First-principles data

At the CCSD(T)//PBE0-D3(BJ) level, the gas-phase reaction SnCl3(OiPr) → SnCl3 + OiPr (remark: not checked against measurements) shows a BDE at 298 K of 323.3 kJ/mol.